According to r2SCAN+rVV10, Cr1 Cs2 Fe1 S4 (space group Fddd, #70) has a total magnetic moment per atom of 0.00 μ_B/atom. According to DFT-r2SCAN, Al6 Hf1 Ta1 (space group P4/mmm, #123) has a bulk modulus B of 128 GPa. According to DFT-r2SCAN, NaCd2Zn2P3 (space group R-3m) has an electron band mass of 0.32 m_e. According to r2SCAN+rVV10, Nb2 Se6 W1 (space group C2/m, #12) has a D(E_F) with spin-orbit interaction of 0.30 per eV per atom.